Computed values

Formula; Space group; Case; Theory; Remark; Principal ²⁹Si hyperfine value (smallest in size) [MHz]; Principal ²⁹Si hyperfine value (middle in size) [MHz]; Principal ²⁹Si hyperfine value (largest in size) [MHz]
4H-silicon carbide; P63mc, no. 186; silicon-on-carbon antisite complexed with substitutional vanadium on the silicon site, 4H polytype, charge +2, spin 1/2, on the hexagonal site of C and the hexagonal site of Si, about Cs symmetry, nucleus: Si with 4 C at 1.86 to 1.93 Å and 1 V at 2.64 Å, 2.64 Å from the atom with the most spin; hybrid DFT (HSE06); the isotropic part lacks core polarization; -6.36; -7.23; -7.47